Computed values

TASK on r2SCAN+rVV10 geometries gives a RuO2(101)/PbZr0.5Ti0.5O3(001)/RuO2(101) capacitor (P4mm film, O-terminated electrodes) under short-circuit conditions (11 cation planes thick, ending in (Zr,Ti)O2, ordered alloy, rutile RuO2 strained to fit the film, abrupt single-domain model) (remark: not checked against measurements; the electrode is strained by up to 5.5%; an electrode reconstructed; sensitive to spin) a through-thickness electric field in the film (positive along P, negative against it) of -6.6 MV/cm.
ωB97M-V//r2SCAN+rVV10 predicts that the etch step *SH + *SH → *S + H2S(g) (H2S forming from SH and a neighbouring SH; once the site has reacted with 2 HBr) on bare zinc-blende ZnS(110) (1.22 nm² cell) (remark: not checked against measurements; other bonds change too; the initial surface may have a lower form) has a reaction energy to the separated products, at the best site found of 0.60 eV.
r2SCAN+rVV10 gives a Cl atom (bonded to Zr of the surface; accepting an H bond from O) of reacted HfCp2Cl2 (split into C10H10ClHf (on O) and Cl (on Zr)) on OH-terminated m-ZrO2(-111) (4.5 bridging OH nm⁻²) (coverage 0.75 per nm²) (remark: other products may be lower) a chlorine–zirconium bond distance to the surface of 2.56 Å, a H···A contact length of the accepted hydrogen bond (D = O) of 2.41 Å and a perpendicular height above the outermost heavy atom of the adsorbate-free substrate of 0.9 Å.
PBEsol on HSE06 geometries predicts that a nearest-neighbor V_O–V_Y pair in bixbyite yttria (charge -2, spin 1/2, on the Y site with 6 O at a mean 2.28 Å, about C1 symmetry, nucleus: Y with 5 O at 2.20 to 2.35 Å, with the most spin) (remark: hardly checked against measurements for such a metal; the orbital term is left out, and may be large; the isotropic part lacks core polarization) has a ⁸⁹Y Fermi contact coupling a_iso of -102 MHz and an A_dip(⁸⁹Y) (A∥ = A_iso + 2A_dip) of -4.90 MHz.
BEEF-vdW on rescaled rev-vdW-DF2 geometries predicts that one antimony atom incorporated substitutionally on the tantalum sublattice 0.9 Å beneath the epsilon-TaN(10-11) surface terminated by nitrogen (Sb relaxes off the site) (remark: the same calculation in rev-vdW-DF2 missed its lab check on pure metals; metastable, as a structure with a displaced host atom lies lower) has a reaction energy of Sb-for-Ta substitution by SbH3 gas, with 3/2 H2(g) and solid Ta as by-products of 0.88 eV and a segregation energy E_seg with respect to the same type of site at a depth of 3.3 Å (negative if this site is favoured) of -2.52 eV.
r2SCAN with semicore states gives an O atom (bonded to 4 In at 2.08 to 2.30 Å) in amorphous indium zinc oxide with an atomic In:Zn ratio of 5:1 (defect-free, quenched sample 5) (remark: such values missed their lab check; a learned potential made the glass) a ¹⁷O quadrupolar coupling constant C_Q of 1.59 MHz.
transition-state theory on rev-vdW-DF2//r2SCAN+rVV10 predicts that the reaction O-H* + InMe3 → O-InMe2* + CH4 (first ligand exchange) on β-Si3N4(0001) slab with 6.0 OH and 6.0 NH surface sites per nm² (1.50 nm² cell) (remark: r2SCAN+rVV10 missed its lab check on barriers) has a log10 of the barrier-crossing rate in s⁻¹ per vacant site from the gas phase at 100 °C and 1 Torr of 3.5, a log10 of the barrier-crossing rate in s⁻¹ per vacant site from the gas phase at 200 °C and 1 Torr of 3.0, a log10 of the barrier-crossing rate in s⁻¹ per vacant site from the gas phase at 300 °C and 1 Torr of 2.6, a log10 of the barrier-crossing rate in s⁻¹ per vacant site from the gas phase at 400 °C and 1 Torr of 2.5, a lg(k/s⁻¹) for passage over the barrier from the adsorbed state at 100 °C of 7.7 and a lg(k/s⁻¹) for passage over the barrier from the adsorbed state at 200 °C of 8.9.
r2SCAN+rVV10 predicts that a surface O atom (bonded to H and 2 Zn; accepting an H bond from O; 0.2 Å above the adsorbate-free surface's top heavy atom) beside the adsorbed product of the step O-ZnEt* + H2O2 → O-Zn(OEt)* + H2O (earlier: ZnEt2 binds at O-H and loses Et as C2H6) on hydroxylated wurtzite ZnO(0001) surface with 5.6 OH per nm² in bridge sites (coverage 0.92 per nm²) (remark: the slab has an unscreened polarization field; the product may have lower forms) has a r(O-H) of 0.96 Å, a shortest O-Zn bond distance of 2.04 Å, a max. O-Zn bond distance of 2.06 Å and a H···A contact length of the accepted hydrogen bond (D = O) of 2.08 Å.
rev-vdW-DF2//r2SCAN+rVV10 predicts that the etch step (*NH)SiF(CH3)2 + HF(g) + NH3(g) → *NH2 + NH3(g) + SiF2(CH3)2(g) (HF breaking the last Si-N back bond, with NH3 as the proton's relay) on α-cristobalite SiO2(101) with 4.9 single silanols per nm² (1.63 nm² cell) (remark: r2SCAN+rVV10 missed its lab check on barriers; a higher saddle may lie on the way) has a ΔE‡ measured from the separated reactants of -0.92 eV and an activation energy of the reverse reaction starting from the adsorbed products of 0.29 eV.
RPBE on rescaled r2SCAN geometries predicts that a free-standing 1.54 nm diameter [001] nanowire of hafnium disilicide (HfSi2) in Cmcm, #63 (42 atoms per repeat, as Hf14Si28) (remark: not checked against measurements; partly reconstructed from the ideal cut) has a formation energy per atom relative to the parent bulk crystal at 0 K of 0.430 eV per atom and an excess energy per unit nominal surface area at 0 K of 1.61 J m⁻².
ωB97M-V/C-PCM//B3LYP-D4 predicts that the aqueous cleavage of the Ge-O bond of Ge(OGeH3)2(OH)-OGeH3 (a cluster model of GeO2) by F⁻ (3 further explicit waters, etchant at 1 mol/L, associative path) (remark: this method missed its lab check) has a free energy of the pre-reaction complex with respect to the isolated reactants at 25 °C of 20.1 kJ/mol, a G(TS1) − G(separated reactants) for Ge–F formation at 25 °C of 28.3 kJ/mol, a Gibbs energy change from the separated reactants to the first intermediate (adduct) at 25 °C of 1.6 kJ/mol, a ΔG(TS2, 2 H transfers) vs. separated reactants at 25 °C of 62.9 kJ/mol, a Gibbs free energy change from the separated reactants to the second intermediate, an adduct, at 25 °C of 62.8 kJ/mol and a relative free energy ΔG of the adduct INT3 at 25 °C with the separated reactants as reference of 60.3 kJ/mol.
r²SCAN gives a Zn atom (bonded to 4 O; 3.23 Å from the defect) at an O vacancy (charge +2; the missing O was bonded to 2 Ga and 1 Zn; nearest metals Ga at 2.0 Å, Ga at 2.1 Å, Zn at 2.1 Å, Ga at 2.2 Å and Ga at 3.2 Å) in amorphous gallium zinc oxide with an atomic Ga:Zn ratio of 1:1 (remark: such values missed their lab check; a learned potential made the glass; includes a lasting rearrangement of the glass) a zinc-67 quadrupolar coupling C_Q of -22.4 MHz and a ηQ of 0.37.
r²SCAN gives an O atom (bonded to 3 In and 1 Zn; 3.38 Å from the defect) at an O vacancy (charge 0; the missing O was bonded to 2 In and 2 Zn; nearest metals Zn at 1.6 Å, Zn at 1.7 Å, In at 2.0 Å, In at 2.3 Å and Ga at 3.3 Å) in amorphous phase of In-Ga-Zn-O with 5:1:3 cation stoichiometry (remark: not checked against measurements; a learned potential made the glass; the structure isn't a minimum in HSE06; with the core hole its sign may differ) a ΔEB(O 1s, initial state) with respect to the pristine-film O average of -0.01 eV and an initial-state contribution to the O 1s binding energy shift, referenced to the same atom with no defect present of 0.07 eV.
r²SCAN gives interstitial oxygen near the interface between amorphous HfO2 and the underlying amorphous InGa3Zn2O8 (3.1 Å into the amorphous HfO2 from interface 1, bonded to 1 Hf + 2 O at charge +2, bonded to 4 Hf at charge -2) (remark: one site in one model; shallow levels aren't counted; includes a wider rearrangement of the stack; the defect moves or rebonds away from this site; its depth differs with its charge) a stable charge state at the a-InGa3Zn2O8 VBM of 2 e and a q at EF = E_CBM of amorphous InGa3Zn2O8 of -2 e.
LAK on r2SCAN geometries gives a Ga atom (bonded to 4 O at 1.81 to 1.86 Å) (the higher in coupling of 2 such) in amorphous gallium zinc oxide with an atomic Ga:Zn ratio of 5:1 (defect-free, quenched sample 5) (remark: such values missed their lab check; a learned potential made the glass) a ⁷¹Ga quadrupole coupling constant (C_Q) of 15.6 MHz.
HSE06-D3(BJ)//r2SCAN+rVV10 with a ωB97M-V cluster correction gives the etch step (*Si)SiCl3 → *SiCl + SiCl2(g) (SiCl2 leaving; once the site has reacted with 2 Cl2) on Si0.5Ge0.5(100)-(2×1), with one Cl on each dimer atom (at the Si that starts bonded to Cl at 2.05, Cl at 2.05, Cl at 2.06 and Si at 2.46 Å, whose 2.06 Å bond breaks, whose 2.46 Å bond breaks, 1.22 nm² cell) (remark: not checked against measurements; includes the strain of a crowded layer; may include the relief of strain in an etched pit; one random arrangement of the alloy) a ΔE to the adsorbed products, before desorption of 0.55 eV.
G0W0@ωB97X-D3(BJ)//ωB97X-D3(BJ) gives gaseous MoCpCl(CO)2 (name: dicarbonylchloro(cyclopentadienyl)molybdenum) (remark: not checked against measurements; a ground state's spin is unsure) a binding energy of occupied level 1, counted from the highest, with levels of like energy grouped of 7.4 eV, a binding energy of occupied level 2, counted from the highest, with levels of like energy grouped of 8.4 eV, a binding energy of occupied level 3, counted from the highest, with levels of like energy grouped of 10.3 eV, a binding energy of occupied level 4, counted from the highest, with levels of like energy grouped of 11.0 eV, a binding energy of occupied level 5, counted from the highest, with levels of like energy grouped of 11.2 eV and a binding energy of occupied level 6, counted from the highest, with levels of like energy grouped of 12.0 eV.
r2SCAN+rVV10 gives a top Cr atom (originally bonded to 5 F) carrying 1 acac (the surface has 1 F fewer) on CrF3(01-12) at its fivefold site (1.27 nm² cell) a Cr Bader charge of 2.02 e, a total Bader charge on the ligands of -0.41 e, an outward movement of the Cr atom of 0.11 Å, a shortest Cr–surface bond length of 1.90 Å and a number of remaining Cr–surface bonds of 4.
CCSD(T)//ωB97X-D3(BJ) predicts that the gas-phase ion-pair formation e⁻ + AlCl2(StBu) → AlCl(StBu)⁺ (rearranged) + Cl⁻ + e⁻ (remark: not checked against measurements) has a reaction threshold energy from thermochemistry at 0 K of 8.13 eV.
r2SCAN+rVV10 gives monolayer CdCl2 on monolayer ZrSe2 (parallel, AbC AbC stacking) (sites lettered from the bottom, anions in capitals, strained to a common lattice) (remark: not checked against measurements) an interlayer separation measured between the facing planes of atoms of 3.071 Å, an electrostatic potential offset between vacuum plateaus (top minus bottom) of 64.4 mV, a rigid-layer shear mode frequency of 16.1 cm-1, an interlayer breathing frequency ωLB in the rigid-layer model of 31.1 cm-1 and a net number of electrons transferred per unit area from the lower layer to the upper layer of -1.53 ×10¹² cm⁻².
one-shot HSE06 on r2SCAN+rVV10 orbitals and geometries predicts that an M-phase (P21/c) HfO2 (-111) film with 8 layers of metal ions and vacuum on both sides (with 4 × (O replaced by 2 F) on each face per 44 Å² cell) (remark: not checked against measurements) has a Δ(E_vac − E_VBM) relative to the bare film (bulk VBM, mean of the two faces) of 2.39 eV.
r²SCAN gives Zn on C's site in C in Fd-3m (net spin 2 μB at charge 0 and 1 μB at charge -1) (remark: the spin is unsure) a mass-weighted atomic displacement between the relaxed 0 and -1 charge states of 0.56 amu^½ Å and a maximum atomic displacement between charge states 0 and -1 of 0.05 Å.
transition-state theory on PBEsol with r2SCAN+rVV10's prefactor predicts that a single F adatom on Ag(100) (remark: the same calculation in r2SCAN+rVV10 missed its lab check on barriers) has a site-to-site jump frequency per path along the easiest direction at 25 °C of 1.1e+10 s⁻¹ and a site-to-site jump frequency per path along the easiest direction at 100 °C of 3e+10 s⁻¹.
r2SCAN ΔSCF predicts that the nearest metal to an H on metal at an O vacancy holding two H (charge +2) in amorphous In-Ga-Zn oxide (In:Ga:Zn = 1:2:1) (remark: not checked against measurements; a learned potential made the glass; without the cell's charged background, about 0.2 eV higher per unit of positive charge; some sites include a lasting rearrangement of the glass) has a Ga 2p core-level shift (CLS) averaged over 4 Ga sites and referenced to the mean Ga binding energy in the defect-free film of 0.04 eV, a lowest Ga 2p binding energy shift among 4 Ga sites with respect to the Ga average in the defect-free film of -0.20 eV and a Ga 2p core-level shift (CLS) from the mean Ga 2p BE of the defect-free film, maximum across the 4 sites that are Ga of 0.18 eV.